compound  case  theory  remark  result
H-covered Ge(111) with one adatom bound to each topmost Ge  etch step (*Ge)SiH2(OH) + HF(g) → *GeH + SiH2F(OH)(g) (HF breaking the last Si-Ge back bond), 1.25 nm² cell  HSE06-D3(BJ)//r2SCAN+rVV10 with a CCSD(T) cluster correction  not checked against measurements  adsorption energy E<sub>ads</sub> before reaction (negative = exothermic) -0.36 eV; ΔE (separated reactants → separated products) -1.09 eV; energy change on forming the adsorbed products from the separated reactants -1.30 eV; desorption energy E<sub>des</sub> of the volatile product 0.22 eV
α-cristobalite SiO2(101) with 4.9 single silanols per nm²  reaction O-As(NMe2)2* + H2O → O-As(NMe2)(OH)* + HNMe2 (co-reactant's ligand exchange; following O-H* + As(NMe2)3 → O-As(NMe2)2* + HNMe2; the grafted As is bonded to one O of the surface), 1.63 nm² cell  HSE06-D3(BJ)//r2SCAN+rVV10 with a ωB97M-V cluster correction  not checked against measurements  adsorption energy E<sub>ads</sub> of the reactant (negative = exothermic) -0.73 eV; ΔE<sub>rxn</sub> (separated reactants → separated products) 0.03 eV; pre-desorption reaction energy E<sub>rxn</sub> (vs. separated reactants) 0.40 eV
Si(100)-(2×1):H with one H on each dimer atom  etch step F2(g) → 2 F (together on a further Si), with the surface's Si-Si and Si-H parted, and Si-H formed (the first reaction of F2 near the Si-Si dimer bond of (*Si)2(*SiH)SiF), 1.18 nm² cell  RPBE//r2SCAN+rVV10  not checked against measurements  E<sub>ads</sub> before reaction (negative = bound) 0.06 eV